{"formula": "MgTa2O6", "sg": "P42/mnm", "case": "(001) surface, 18.4 Å film", "xc": "DFT (PBEsol)", "ionization energy [eV]": 7.49}
{"formula": "LiAlO2", "sg": "P41212", "case": "(001) surface, 11.0 Å film", "xc": "DFT (PBEsol)", "computed band gap [eV]": 3.87}
{"formula": "alpha-Ga2O3(0001) slab", "case": "4.5 Å film", "experimental value": "Ga2O3 (β): electron affinity 4 eV (bulk)", "xc": "DFT (PBE)", "electron affinity [eV]": 3.65}
{"formula": "Si4GeSn3", "sg": "R3m", "case": "neutral Si vacancy (site 3 of 4), 32-atom cell", "xc": "DFT-LDA", "density of states within about 0.4 eV of the Fermi level [states/eV per atom]": 0.186}